Computed values

Pd5CuSe8 in I-4m2, neutral Se vacancy (next to 1 Cu and 3 Pd), 28-atom cell, from the pure elements; r2SCAN+SOC (remark: doubtful: it includes the strain energy of another functional's geometry); formation enthalpy: 1.2 eV
Pb3Sn2SSe4(100) surface in I4/mmm, film 4.2 angstroms in thickness; r2SCAN+rVV10; theoretical electronic band gap: 1.6 eV
MnBiS2Br in C2/m, Cd incorporated on the Mn sublattice (next to 4 Br and 2 S), on 1 of 6 sublattice sites; PBEsol+DMFT (remark: not the ground state); max. long-lived d moment (PM state): 4.840 Bohr magnetons; largest unscreened (instantaneous) d-shell local moment: 4.857 Bohr magnetons
Mn2ZnGa in P4/mmm, neutral missing Ga atom, 32-atom supercell; PBEsol; density of states N(E) averaged over approximately EF ± 0.4 eV: 0.653 states/eV per atom; spin polarization P close to the Fermi level: -30.43 %; net magnetic moment of the simulation cell (spin only): 43.11 Bohr magnetons; maximum local spin moment: 2.807 Bohr magnetons
AuInBi in C2/m, Sn incorporated on the Bi sublattice, on 1 of 8 sublattice sites; HSE06 (remark: doubtful: it includes the strain energy of another functional's geometry); energy of substitution: 0.1 eV
RbGaF3 in P1, neutral interstitial Cu atom, 30-atom supercell; r2SCAN; net magnetic moment of the simulation cell (spin only): 1 Bohr magnetons; maximum local spin moment: 0.164 Bohr magnetons
Cd2ZnTe3 in Cc, (010) surface, 20.2 Å film; WC; ionization potential: 5.3 eV
TaP in I41md; HSE06; theoretical gap between the highest occupied and lowest unoccupied levels: 0.034 eV
Nb5Cu(110) surface in P4/mmm, film 7.0 angstroms in thickness; PBEsol; E_surf: 2.4 J m-2
KMgBi in P4/nmm, neutral missing K atom, 24-atom simulation cell, with respect to the elemental phases; r2SCAN; formation enthalpy: 1.9 eV
Sn3Si4C3 in P1, neutral missing C atom (site 3 of 3), 30-atom supercell; AM05; density of states N(E) averaged over approximately EF ± 0.4 eV: 0.261 states/eV per atom
CoNiCu3(11-20) surface in R3m, film 6.2 angstroms in thickness; AM05; density of states N(E) averaged over approximately EF ± 0.2 eV: 0.933 states/eV per atom; spin polarization P close to the Fermi level: -52.67 %; maximum local spin moment: 1.859 Bohr magnetons
Pd2In3, (100) film, about 11 Å thick; vdW-DF3-opt1 (remark: doubtful); density of states N(E) averaged over approximately EF ± 0.2 eV: 0.436 states/eV per atom
disilicon carbide(100) surface in I-4m2, film 9.7 angstroms in thickness; r2SCAN; density of states N(E) averaged over approximately EF ± 0.2 eV: 0.137 states/eV per atom
Ti2Rh3Cu in P-3m1, (10-10) surface, 3.7 Å film; r2SCAN+SOC (remark: doubtful: it includes the strain energy of another functional's geometry); E_surf: 2.4 J m-2
LiLa3Ti4O12 in Cm; HISS; density of states N(E) averaged over approximately EF ± 0.4 eV: 0.185 states/eV per atom
Cr3GaHfSe8 in R3m, neutral missing Cr atom, 26-atom supercell; r2SCAN; net magnetic moment of the simulation cell (spin only): 12.09 Bohr magnetons; maximum local spin moment: 2.996 Bohr magnetons
lanthanum orthovanadate(100) surface in P4/nbm, film 11.5 angstroms in thickness; LDA; ionization potential: 7.2 eV
Sr3In4Ge2(110) surface in C2/m, film 17.2 angstroms in thickness; r2SCAN+SOC; density of states N(E) averaged over approximately EF ± 0.2 eV: 0.169 states/eV per atom
SrCu3Si2 in P63/mmc; LDA; density of states N(E) averaged over approximately EF ± 0.4 eV: 0.377 states/eV per atom
Sn6Se11S in Cm; MACE-MPA-0+D3(BJ) (machine-learned potential); bulk modulus K: 29 GPa
MgZrTa2O8 in P2; r2SCAN+D3(BJ); theoretical widest gap in the density of states around EF: 4.407 eV; theoretical gap between the highest occupied and lowest unoccupied levels: 4.407 eV
PrTeCl(100) surface in P4/nmm, film 6.6 angstroms in thickness; PBEsol+SOC; E_surf: 0.5 J m-2
Ru2IrCo in P-6m2, (11-20) surface, 4.0 Å film; r2SCAN; mean nearest-neighbor separation: 2.462 Å; separation of the film's two opposite outermost atomic planes: 2.565 Å; minimum atomic pair distance r_min: 2.329 Å
Ta2O5 in Cmmm, Re substituting for Ta, 1 in 8; HSE06 (remark: doubtful: the moment doesn't fit the electron count, so bands are partly filled on this k-mesh); theoretical widest gap in the density of states around EF: 1.003 eV; theoretical gap between the highest occupied and lowest unoccupied levels: 0.000 eV; net magnetic moment of the simulation cell (spin only): 1.5 Bohr magnetons; maximum local spin moment: 0.793 Bohr magnetons; vs observed: undoped Ta2O5 (phase not stated): band gap 4.0 eV
6R-tantalum disulphide, Ca incorporated on the Ta sublattice (site 2 of 2), on 1 of 8 sublattice sites; rev-vdW-DF2; density of states N(E) averaged over approximately EF ± 0.4 eV: 0.423 states/eV per atom
ordered Sn0.25Si0.25Ge0.5 in Pmm2, neutral missing Ge atom (site 3 of 6), 32-atom supercell; HSE06; theoretical gap between the highest occupied and lowest unoccupied levels: 0.000 eV; maximum local spin moment: 0.000 Bohr magnetons
Hf2Rh2In(100) surface in P4/mbm, film 11.3 angstroms in thickness; HSE06; vacuum work function: 3.6 eV
Zn2SnSi2O8 in C2/m, neutral missing O atom (site 3 of 4), 26-atom supercell; r2SCAN; mean radial displacement of the defect's first coordination shell (positive outward): -0.258 Å; maximum host-atom displacement: 0.258 Å
MgPd5Ga in P4/mmm, neutral Pd vacancy (11-fold site), 28-atom cell; rev-vdW-DF2; density of states N(E) averaged over approximately EF ± 0.4 eV: 0.653 states/eV per atom
alpha-elemental boron, substitutional Be atom (6-fold site), Be doping level: 8.33%; vdW-DF-cx (remark: doubtful: the moment doesn't fit the electron count, so bands are partly filled on this k-mesh); theoretical widest gap in the density of states around EF: 0.958 eV; theoretical gap between the highest occupied and lowest unoccupied levels: 0.000 eV; vs observed: undoped B (phase not stated): band gap 1.55 eV (298 K)
Sc4AgIn2Ga in R-3m; PBEsol; formation energy per atom: -0.5 eV/atom